At the MACE-MPA-0+D3(BJ) (machine-learned potential) level, LaBr3 [R-3] shows a C44 of 2.55 GPa and an isotropic Poisson ratio (VRH) of 0.383. According to SevenNet-l3i5 (machine-learned potential), NbCrSi3C5 [P3m1] has a C44 of 47.81 GPa, an isotropic Poisson ratio (VRH) of 0.324, a longitudinal wave velocity of the polycrystalline aggregate of 8.027 km/s, a polycrystalline transverse sound velocity of 4.095 km/s and a Θ_D (elastic) of 608.4 K. According to PET-MAD-S 1.6 (machine-learned potential), Hf3GaC2 [P63/mmc] has a C44 of 126.2 GPa, an isotropic Poisson ratio (VRH) of 0.196, a longitudinal wave velocity of the polycrystalline aggregate of 5.285 km/s, a polycrystalline transverse sound velocity of 3.250 km/s and a Θ_D (elastic) of 433.8 K. At the SevenNet-0 (machine-learned potential) level, TiMoNi4Ag2 [P-4m2] shows a C44 of 52.31 GPa, an isotropic Poisson ratio (VRH) of 0.380, a longitudinal wave velocity of the polycrystalline aggregate of 4.967 km/s, a polycrystalline transverse sound velocity of 2.185 km/s and a Θ_D (elastic) of 306.9 K. According to DFT (LDA), L12 ScIr3 [Pm-3m] (at 2 GPa) has a C44 of 199.9 GPa, an isotropic Poisson ratio (VRH) of 0.298, a longitudinal wave velocity of the polycrystalline aggregate of 5.194 km/s, a polycrystalline transverse sound velocity of 2.784 km/s and a Θ_D (elastic) of 380.5 K. According to PET-OMat-S (machine-learned potential), LaAg2Sn2 [I4/mmm] has a C44 of 17.01 GPa, an isotropic Poisson ratio (VRH) of 0.358, a longitudinal wave velocity of the polycrystalline aggregate of 3.406 km/s, a polycrystalline transverse sound velocity of 1.603 km/s and a Θ_D (elastic) of 183.5 K. At the SevenNet-l3i5 (machine-learned potential) level, Sc2SbS [R-3m] (constrained to the Sc2BiS lattice) shows a C44 of 26.59 GPa, an isotropic Poisson ratio (VRH) of 0.348, a longitudinal wave velocity of the polycrystalline aggregate of 5.054 km/s, a polycrystalline transverse sound velocity of 2.439 km/s and a Θ_D (elastic) of 290.0 K. At the PET-MAD-S 1.6 (machine-learned potential) level, ordered Ta0.2Nb0.8W [P4/mmm] shows a C44 of 59.76 GPa, an isotropic Poisson ratio (VRH) of 0.344, a longitudinal wave velocity of the polycrystalline aggregate of 4.114 km/s, a polycrystalline transverse sound velocity of 2.007 km/s and a Θ_D (elastic) of 261.1 K. At the PET-OMat-S (machine-learned potential) level, Ba2TaPt4Si3 [P-4m2] shows a C44 of 44.72 GPa, an isotropic Poisson ratio (VRH) of 0.341, a longitudinal wave velocity of the polycrystalline aggregate of 3.565 km/s, a polycrystalline transverse sound velocity of 1.750 km/s and a Θ_D (elastic) of 213.8 K. At the SevenNet-0 (machine-learned potential) level, CaLa2Se3 [P-3m1] shows a C44 of 36.01 GPa, an isotropic Poisson ratio (VRH) of 0.343, a longitudinal wave velocity of the polycrystalline aggregate of 3.947 km/s, a polycrystalline transverse sound velocity of 1.930 km/s and a Θ_D (elastic) of 213.1 K. According to PET-OMAD-S (machine-learned potential), ZnCN2 [R-3m] has a C44 of 7.49 GPa and an isotropic Poisson ratio (VRH) of 0.389. According to SevenNet-0 (machine-learned potential), PtRhNi [P3m1] has a C44 of 33.98 GPa, an isotropic Poisson ratio (VRH) of 0.384, a longitudinal wave velocity of the polycrystalline aggregate of 4.677 km/s, a polycrystalline transverse sound velocity of 2.030 km/s and a Θ_D (elastic) of 284.8 K. According to MACE-MPA-0 (machine-learned potential), Fe5Mn3 [I4/mmm] has a C44 of 144.2 GPa, an isotropic Poisson ratio (VRH) of 0.190, a longitudinal wave velocity of the polycrystalline aggregate of 5.148 km/s, a polycrystalline transverse sound velocity of 3.186 km/s and a Θ_D (elastic) of 468.0 K. At the PET-MAD-S 1.6 (machine-learned potential) level, Ti6RhCu [I4/mmm] shows a C44 of 83.47 GPa, an isotropic Poisson ratio (VRH) of 0.320, a longitudinal wave velocity of the polycrystalline aggregate of 5.564 km/s, a polycrystalline transverse sound velocity of 2.863 km/s and a Θ_D (elastic) of 380.4 K. At the PET-OMat-S (machine-learned potential) level, HfCoAl5 [P4/mmm] shows a C44 of 70.51 GPa, an isotropic Poisson ratio (VRH) of 0.226, a longitudinal wave velocity of the polycrystalline aggregate of 6.213 km/s, a polycrystalline transverse sound velocity of 3.698 km/s and a Θ_D (elastic) of 482.9 K. According to PET-OMat-S (machine-learned potential), La2DyAg [I4/mmm] has a C44 of 27.85 GPa, an isotropic Poisson ratio (VRH) of 0.256, a longitudinal wave velocity of the polycrystalline aggregate of 2.887 km/s, a polycrystalline transverse sound velocity of 1.654 km/s and a Θ_D (elastic) of 174.6 K.